* amorphous Ga-Zn oxide (Ga:Zn = 1:1), O atom (bonded to 2 Ga and 1 Zn at 1.81 to 2.02 Å), defect-free, quenched sample 1: LAK on r²SCAN geometries (remark: such values missed their lab check; a learned potential made the glass) ¹⁷O QCC (C_Q) 4.53 MHz
* amorphous mixed oxide of indium, gallium and zinc in the atomic proportions 1:2:1, O atom (bonded to 1 In and 3 Zn; 2.60 Å from the defect) at an O vacancy holding one H (charge +1; as H on metal; the missing O was bonded to 1 In, 2 Ga and 1 Zn; nearest metals Ga at 1.8 Å, Ga at 2.1 Å, In at 2.2 Å, Zn at 2.4 Å and Zn at 3.6 Å): LAK on r²SCAN geometries (remark: such values missed their lab check; a learned potential made the glass; the sign means little, as η is near 1) ¹⁷O QCC (C_Q) -0.78 MHz
* amorphous InGaZnO4 of low density (5.24 g/cm³), O atom (bonded to 1 Ga and 2 Zn at 1.83 to 1.95 Å), defect-free, quenched sample 8: LAK on r²SCAN geometries (remark: such values missed their lab check; a learned potential made the glass) ¹⁷O QCC (C_Q) 5.27 MHz
* amorphous mixed oxide of indium, gallium and zinc in the atomic proportions 2:1:2, O atom (bonded to 1 In and 2 Zn; to 1 In, 1 Ga and 2 Zn without the defect; 3.90 Å from the defect) at an O vacancy (charge +2; the missing O was bonded to 2 In and 1 Zn; nearest metals In at 2.1 Å, In at 2.4 Å, Zn at 2.7 Å, Ga at 3.1 Å and Zn at 3.4 Å): HSE06 on r²SCAN geometries (remark: such values missed their lab check; a learned potential made the glass) ¹⁷O QCC (C_Q) 3.34 MHz